First-principles data

| Compound | Symmetry | System | Functional | Result |
|---|---|---|---|---|
| Al2TeS2 | I41md | (100) face, Al termination above S and Al2Te2S2 | r²SCAN+rVV10 | outer atoms move out from slab middle (Al) -1.12 Å |
| WRu3 | Pmmn | (100) face, WRu3 termination above WRu3 | r²SCAN | outer atoms move out from slab middle (W) -0.14 Å; outer atoms move out from slab middle (Ru) -0.06 Å |
| LaFe2AsN | Cmcm | (001) face, half a layer of LaAs termination above Fe | r²SCAN | outer atoms move out from slab middle (La) -0.24 Å; outer atoms move out from slab middle (As) -0.06 Å |
| A15 V3Sb | Pm-3n | (110) surface, ending in half a plane of Sb over V | r²SCAN | outer atoms move out from slab middle (Sb) 0.08 Å |
| perovskite-type PrRh3B | - | (110) face, half a layer of Rh termination above PrRhB | r²SCAN | outer atoms move out from slab middle (Rh) -0.25 Å |
| CeCr2Al20 | Fd-3m | (110) face, half a layer of CrAl termination above 2 Al | r²SCAN | outer atoms move out from slab middle (Al) -0.30 Å; outer atoms move out from slab middle (Cr) 0.00 Å |
| La2MnGaO6 | P21/c | (010) surface, ending in 2 O over La | r²SCAN+U | outer atoms move out from slab middle (O) -0.24 Å |
| L12 Pt3Sn | - | (110) face, half a layer of Pt termination above PtSn | r²SCAN | outer atoms move out from slab middle (Pt) -0.29 Å |